vdW-DF-cx run on HfRhSi [#189] (remark: doubtful: it includes the strain energy of another functional's geometry) finished: E_form = -1.06 eV atom⁻¹